{"compound": "Al_i in amorphous AlN", "system": "q = 0 e, averaged over the simulation cells", "method": "DD-PBE0 on r2SCAN geometries", "remark": "not checked against measurements; a learned potential made the glass; charge or spin leaves the guest in some cells; an electronic state is unsure; a lower path may be missing", "barrier to migrate 10 Å from its lowest site [eV]": 3.55}
{"compound": "single Cu interstitial in amorphous SiOₓ, x = 1.75", "system": "q = +1 e, averaged over the simulation cells", "method": "DD-PBE0 on r2SCAN geometries", "remark": "not checked against measurements; the glass is a bond-switching model", "barrier to migrate 10 Å from its lowest site [eV]": 0.75}
{"compound": "Li interstitial in a-SiBCN with 8% H", "system": "q = +1 e, averaged over the simulation cells", "method": "r2SCAN+rVV10 on r2SCAN geometries", "remark": "not checked against measurements; the glass is a bond-switching model; the guest binds to a flaw of the glass in some cells", "barrier to migrate 10 Å from its lowest site [eV]": 1.20}
{"compound": "interstitial Ir in organosilicate glass (SiCOH) with a CH3/Si ratio of 2/3", "system": "q = 0 e, averaged over the simulation cells", "method": "PBEsol on r2SCAN geometries", "remark": "not checked against measurements; the glass is a bond-switching model; a saddle is unconfirmed; a lower path may be missing", "barrier to migrate 10 Å from its lowest site [eV]": 2.40}
{"compound": "K_i in amorphous La2Si2O7", "system": "q = +1 e, averaged over the simulation cells", "method": "DD-PBE0 on r2SCAN geometries", "remark": "not checked against measurements; a learned potential made the glass", "barrier to migrate 10 Å from its lowest site [eV]": 1.99}
{"compound": "interstitial Na in porous organosilicate glass (SiCOH) (methyl:Si ratio 2:3)", "system": "q = 0 e, averaged over the simulation cells", "method": "DD-PBE0 on r2SCAN geometries", "remark": "not checked against measurements; the glass is a bond-switching model", "barrier to migrate 10 Å from its lowest site [eV]": 0.21}
{"compound": "an extra K atom in borophosphosilicate glass with three B and two P to 14 Si", "system": "charge +1, mean over cells", "method": "HSE06 on r2SCAN geometries", "remark": "not checked against measurements; the glass is a bond-switching model", "barrier to migrate 10 Å from its lowest site [eV]": 2.05}
{"compound": "extra aluminum atom in a bond-switched, ordinary-density glassy SiO2 model", "system": "q = +1 e, averaged over the simulation cells", "method": "r2SCAN", "remark": "not checked against measurements; the glass is a bond-switching model; a lower path may be missing", "barrier to migrate 10 Å from its lowest site [eV]": 2.01}
{"compound": "Al_i in amorphous La2Si2O7", "system": "q = +1 e, averaged over the simulation cells", "method": "r2SCAN", "remark": "not checked against measurements; a learned potential made the glass; a saddle is unconfirmed; a lower path may be missing", "barrier to migrate 10 Å from its lowest site [eV]": 3.59}
{"compound": "Li_i in amorphous Ta3N5", "system": "q = +1 e, averaged over the simulation cells", "method": "r2SCAN", "remark": "not checked against measurements; a learned potential made the glass; a lower path may be missing", "barrier to migrate 10 Å from its lowest site [eV]": 2.12}
{"compound": "an extra Na atom in amorphous Ta3N5", "system": "charge +1, mean over cells", "method": "DD-PBE0 on r2SCAN geometries", "remark": "not checked against measurements; a learned potential made the glass", "barrier to migrate 10 Å from its lowest site [eV]": 3.91}
{"compound": "Li interstitial in hydrogenated amorphous silicon carbonitride (a-SiCN:H, 39 at.% H)", "system": "q = 0 e, averaged over the simulation cells", "method": "r2SCAN", "remark": "not checked against measurements; the glass is a bond-switching model; charge or spin leaves the guest in some cells", "barrier to migrate 10 Å from its lowest site [eV]": 1.25}
{"compound": "interstitial Cu atom in borosilicate glass with a B:Si ratio of 4:15", "system": "q = 0 e, averaged over the simulation cells", "method": "DD-PBE0 on r2SCAN geometries", "remark": "not checked against measurements; the glass is a bond-switching model", "barrier to migrate 10 Å from its lowest site [eV]": 0.43}
{"compound": "Ru_i in amorphous Ta2O5", "system": "q = +3 e, averaged over the simulation cells", "method": "HSE06 on r2SCAN geometries", "remark": "not checked against measurements; a learned potential made the glass; a lower path may be missing", "barrier to migrate 10 Å from its lowest site [eV]": 2.43}
{"compound": "Ga_i in amorphous InGaZnO4", "system": "q = +3 e, averaged over the simulation cells", "method": "r2SCAN", "remark": "not checked against measurements; a learned potential made the glass", "barrier to migrate 10 Å from its lowest site [eV]": 2.88}
{"compound": "Zn interstitial in hydrogenated amorphous silicon carbonitride (a-SiCN:H, 39 at.% H)", "system": "q = 0 e, averaged over the simulation cells", "method": "HSE06 on r2SCAN geometries", "remark": "not checked against measurements; the glass is a bond-switching model", "barrier to migrate 10 Å from its lowest site [eV]": 2.21}
{"compound": "an extra Ca atom in amorphous SiO2", "system": "charge +2, mean over cells", "method": "HSE06 on r2SCAN geometries", "remark": "not checked against measurements; a learned potential made the glass", "barrier to migrate 10 Å from its lowest site [eV]": 0.96}
{"compound": "interstitial Al in porous organosilicate glass (SiCOH) (methyl:Si ratio 2:3)", "system": "q = +1 e, averaged over the simulation cells", "method": "HSE06 on r2SCAN geometries", "remark": "not checked against measurements; the glass is a bond-switching model", "barrier to migrate 10 Å from its lowest site [eV]": 3.77}
{"compound": "Ru interstitial in hydrogenated amorphous silicon carbonitride (a-SiCN:H, 39 at.% H)", "system": "q = 0 e, averaged over the simulation cells", "method": "r2SCAN", "remark": "not checked against measurements; the glass is a bond-switching model; an electronic state is unsure; a saddle is unconfirmed; a lower path may be missing", "barrier to migrate 10 Å from its lowest site [eV]": 3.41}
{"compound": "an extra Ru atom in phosphosilicate glass with one P to eight Si", "system": "charge +1, mean over cells", "method": "PBEsol on r2SCAN geometries", "remark": "not checked against measurements; the glass is a bond-switching model", "barrier to migrate 10 Å from its lowest site [eV]": 0.97}
{"compound": "Mo interstitial in a-SiOCN with 11% H", "system": "q = +1 e, averaged over the simulation cells", "method": "HSE06 on r2SCAN geometries", "remark": "not checked against measurements; the glass is a bond-switching model; an electronic state is unsure; a lower path may be missing", "barrier to migrate 10 Å from its lowest site [eV]": 1.97}
{"compound": "Na_i in amorphous Y2O3", "system": "q = +1 e, averaged over the simulation cells", "method": "HSE06 on r2SCAN geometries", "remark": "not checked against measurements; a learned potential made the glass", "barrier to migrate 10 Å from its lowest site [eV]": 2.62}
{"compound": "an extra Mg atom in amorphous Al3O3N", "system": "charge +2, mean over cells", "method": "HSE06 on r2SCAN geometries", "remark": "not checked against measurements; a learned potential made the glass; a lower path may be missing", "barrier to migrate 10 Å from its lowest site [eV]": 2.52}
{"compound": "Ir_i in amorphous Si3N4", "system": "q = 0 e, averaged over the simulation cells", "method": "r2SCAN+rVV10 on r2SCAN geometries", "remark": "not checked against measurements; a learned potential made the glass; the guest binds to a flaw of the glass in some cells", "barrier to migrate 10 Å from its lowest site [eV]": 4.00}
{"compound": "interstitial K in porous organosilicate glass (SiCOH) (methyl:Si ratio 2:3)", "system": "q = 0 e, averaged over the simulation cells", "method": "r2SCAN", "remark": "not checked against measurements; the glass is a bond-switching model; charge or spin leaves the guest in some cells", "barrier to migrate 10 Å from its lowest site [eV]": 0.33}
{"compound": "Mo_i in amorphous SiO2", "system": "q = 0 e, averaged over the simulation cells", "method": "HSE06 on r2SCAN geometries", "remark": "not checked against measurements; a learned potential made the glass; an electronic state is unsure", "barrier to migrate 10 Å from its lowest site [eV]": 2.32}
{"compound": "Li_i in amorphous Al2O3", "system": "q = +1 e, averaged over the simulation cells", "method": "PBEsol on r2SCAN geometries", "remark": "not checked against measurements; a learned potential made the glass", "barrier to migrate 10 Å from its lowest site [eV]": 1.84}
{"compound": "interstitial Sb in organosilicate glass (SiCOH) with CH2 making up a quarter of the inter-silicon bridges", "system": "q = 0 e, averaged over the simulation cells", "method": "r2SCAN", "remark": "not checked against measurements; the glass is a bond-switching model; a lower path may be missing; an electronic state is unsure", "barrier to migrate 10 Å from its lowest site [eV]": 2.05}
{"compound": "Mn_i in amorphous SiO2", "system": "q = 0 e, averaged over the simulation cells", "method": "r2SCAN", "remark": "not checked against measurements; a learned potential made the glass", "barrier to migrate 10 Å from its lowest site [eV]": 1.95}
{"compound": "interstitial Mo in organosilicate glass (SiCOH) with CH2 making up a quarter of the inter-silicon bridges", "system": "q = 0 e, averaged over the simulation cells", "method": "r2SCAN", "remark": "not checked against measurements; the glass is a bond-switching model; an electronic state is unsure; a lower path may be missing", "barrier to migrate 10 Å from its lowest site [eV]": 3.09}
{"compound": "an extra Al atom in amorphous Al3O3N", "system": "charge +1, mean over cells", "method": "r2SCAN", "remark": "not checked against measurements; a learned potential made the glass; charge or spin leaves the guest in some cells; a lower path may be missing", "barrier to migrate 10 Å from its lowest site [eV]": 2.97}
{"compound": "Sn_i in amorphous Si3N4", "system": "q = 0 e, averaged over the simulation cells", "method": "PBEsol on r2SCAN geometries", "remark": "not checked against measurements; a learned potential made the glass; the guest binds to a flaw of the glass in some cells; may be too low, as a lower state was found; an electronic state is unsure; a lower path may be missing", "barrier to migrate 10 Å from its lowest site [eV]": 5.63}